compound & system & theory & remark & result \\
\hline
AlP (F-43m) with C on 6.25% of the P sites (1.5×10²¹ cm⁻³) & periodic array of neutral dopants, at the undoped r2SCAN lattice, no spin-orbit coupling & r2SCAN & the same calculation in HSE06 missed its lab check & Drude effective mass for an equal density of holes in the rigid bands of the undoped host 0.666 m_e; unscreened intraband plasma energy ħω_p of the dopant-free host with the Fermi level rigidly shifted to the same hole density 1.77 eV \\
anatase TiO2 (I41/amd) with Ta/(Ta+Ti) = 6.25% (1.8×10²¹ cm⁻³) & non-SOC calculation, ordered array of neutral impurities, host at its undoped r2SCAN lattice constants & LAK on r2SCAN geometries & the same calculation in HSE06 missed its lab check & electron effective mass from the plasma frequency (undoped host, rigid bands, same n) 1.14 m_e; unscreened plasma energy Ep for an equal density of conduction electrons in the frozen band structure of the undoped crystal 1.49 eV \\